1. Ca2SnTe3 [Immm], -1% uniaxial strain along [010]: LDA energy relative to the unstrained cell 1.166 meV/atom, uniaxial stress, positive in tension -1.249 GPa
2. Br3CdCl3RbSb [P1, no. 1]: SOGGA volume 34 Å³ per atom
3. NiRh2V [P4/mmm, no. 123], on the lattice of TiRh2Ni: PBEsol lowest optical phonon at the zone centre (negative if imaginary) 116.1 cm⁻¹
4. Ag3NiPd [P2/m, no. 10]: SevenNet-0 (machine-learned potential) bulk modulus 126 GPa